compound & symmetry & case & theory & remark & result \\
\hline
ClINi & - & ultrathin sheet, -1% biaxial strain in its plane & GGA-PBEsol & - & maximum site-projected spin moment 1.307 μB; energy relative to the unstrained structure 1.776 meV per atom; mean in-plane 2D stress (positive = tensile) -0.612 N/m \\
Mg2GeSiN4 & Pc & +3% shear strain between [100] and [010] & r²SCAN & - & mean NN distance 1.839 Å; distance from germanium to the closest atom in its first coordination shell 1.840 Å; distance from Ge to its farthest first-shell neighbor 1.876 Å \\
thortveitite (Sc2Si2O7) & C2/m & +2% biaxial strain in the (001) plane & GGA-PBE & - & energy relative to the unstrained structure 6.395 meV per atom; average in-plane stress (tensile positive) 4.395 GPa \\
Ge$_3$Sn & C2/m, No. 12 & +4.5% shear strain between [001] and [010] & LDA & - & average DOS within approximately ±0.2 eV of the Fermi level 0.095 states/eV per atom \\
AsGa$_3$P$_2$ & P3m1, No. 156 & on the lattice of In3P2As & GGA-PBE & - & mean NN distance 2.582 Å; average nearest-neighbor distance at the 4-coordinate Ga site 2.614 Å \\
LaLiO$_6$Ru$_2$ & P4/mmm, No. 123 & at 20 GPa & LDA & doubtful & total magnetic moment per atom 0.00 μ_B/atom \\
Cd$_3$HgSe$_4$ & P-43m, No. 215 & - & LDA & without LO-TO splitting & ω$_{max}$(Γ) 192 1/cm \\
SnSiO4 & F222 & - & HSE06@PBE & - & computed bandgap 4.25 eV \\
O$_4$PV & Cmmm, No. 65 & +1.2% biaxial strain in the (001) plane & PET-OMat-S (machine-learned potential) & - & energy relative to the unstrained structure 3.366 meV per atom; average in-plane stress (tensile positive) 4.714 GPa \\
NbO$_4$Ru & Cmmm, No. 65 & - & PET-OMat-S (machine-learned potential) & - & G$_{VRH}$ 78.13 GPa; isotropic Young's modulus in the Voigt–Reuss–Hill (VRH) scheme 209.1 GPa; ν (Hill average) 0.338; isotropic aggregate V$_P$ 7.188 km/s; S-wave velocity of the polycrystalline material 3.555 km/s; elastic-constant Debye temperature T$_D$ 525.6 K \\
Hf2Al3C4 & P63/mmc & on the lattice of Ti2Al3C4 & revPBE & - & average DOS within approximately ±0.4 eV of the Fermi level 0.091 states/eV per atom \\
InN$_2$Sc & P4/mmm, No. 123 & - & PW91 & - & bulk modulus 181 GPa \\
GaNa$_8$NbO$_8$ & C2/m, No. 12 & - & LDA & - & ΔE$_f$ -1.84 eV per atom \\
Ca6SnPbO2 & Fm-3m & - & GGA-PBE & - & atomic volume 23.0 Å3/atom \\
Al$_4$HfO$_{10}$Ti & Amm2, No. 38 & - & GGA-PBEsol & - & atomic volume 10.6 Å3/atom \\
Al$_3$As$_2$Sb & P3m1, No. 156 & - & GW (G0W0 from PBE) & - & computed E$_g$ (direct) 1.173 eV \\